{"compound": "SnCd7S2Se6", "space_group": "P4mm", "method": "rev-vdW-DF2", "density ρ [g cm⁻³]": 6.529, "mean nearest-neighbour distance [Å]": 2.799, "cell length a [Å]": 4.016, "c [Å]": 22.77, "average Cd-site bond length (3 nearest neighbors) [Å]": 2.822}
{"compound": "NbTaO5", "space_group": "C2/m", "system": "+2% uniaxial strain along [010]", "method": "PBE0@PBE", "computed min. direct gap [eV]": 4.418}